Calculated properties

* orthorhombic Y₂CuInS₄ (space group Cmcm): r2SCAN conduction-band effective mass 0.66 mₑ